Calculated properties

formula, space group, theory, remark, alloy formation enthalpy from the Cm parent compounds Ga₃AlO₆ and In₃AlO₆ [meV/atom]
ordered InGa₀.₅Al₀.₅O₃, "Cm, no. 8", LAK, doubtful: it includes the strain energy of another functional's geometry, 23.51